Simulation summary

formula & case & method & remark & result \\
\hline
amorphous SiO2 with 4.1 OH per nm² & band of the umbrella of CH3 bonded to C (mixed with the wag of CH2 bonded to C and O; 2 modes per cell) at the reacting site after the step O-H* + SiMe3(OEt) → O-SiMe2(OEt)* + CH4, 1.5 nm² cell & PBEsol & not checked against measurements; one small patch, and a learned potential made the glass; the product may have lower forms; rough, from few k-points & integrated IR absorption intensity per cell, summed over both in-plane polarisations 26 km/mol \\
clean Si(111)-2×2 with adatoms & band of the wag of AsH2 bonded to Si (one mode per cell) at the reacting site after the step AsH3(g) → AsH2* + H* (at an adatom and the nearest rest atom (bare Si and bare Si)), 1.5 nm² cell & rev-vdW-DF2 & not checked against measurements; the product may have lower forms & per-cell infrared absorption intensity for light polarized normal to the surface 9.5 km/mol \\
amorphous InGaZnO$_4$ slab bearing 6.9 OH per square nanometer of surface & band of the symmetric Mo-O stretch of O bonded to Ga and Mo (mixed with the Ga-O stretch of O bonded to Ga and Mo; one mode per cell) at the reacting site after the step O-H* + O-MoO2Cl* → (O)2MoO2* + HCl (earlier: MoO2Cl2 binds at O-H and loses Cl as HCl), 1.2 nm² supercell & r2SCAN+rVV10 & not checked against measurements; one small patch, and a learned potential made the glass; the product may have lower forms & per-cell infrared absorption intensity for light polarized normal to the surface 16 km/mol \\
a-Si$_3$N$_4$ with 4.3 NH$_2$ sites/nm² and 4.3 NH sites/nm² & band of the rock of NH2 bonded to Si (mixed with the Si-N stretch of NH2 bonded to Si; the lower in wavenumber of 2 such; 3 modes per cell) at the reacting site before the step N-H* + SiMe3(NMe2) → N-SiMe3* + HNMe2, 1.2 nm² supercell & PBEsol & not checked against measurements; one small patch, and a learned potential made the glass & per-cell infrared absorption intensity for light polarized normal to the surface 45 km/mol \\
OH-covered monoclinic HfO$_2$(-111) (2.3 terminal OH nm⁻², 2.3 bridging OH nm⁻²) & band of the skeletal bend at C bonded to three C and Ru (2 modes per cell) at the reacting site after the step O-H* + Ru(EtCp)(dmpd) → O-Ru(EtCp)* + Hdmpd (dmpd = 2,4-dimethylpentadienyl), 1.3 nm² supercell & rev-vdW-DF2 & not checked against measurements; the product may have lower forms & per-cell infrared absorption intensity for light polarized normal to the surface 1.7 km/mol \\
bare Ru(0001) surface & band of the symmetric Ru-C stretch of CH3 bonded to three Ru (one mode per cell) at the reacting site after the step GaMe3 → GaMe2* + Me*, 1.0 nm² supercell & rev-vdW-DF2 & not checked against measurements; the product may have lower forms & per-cell infrared absorption intensity for light polarized normal to the surface 0.2 km/mol \\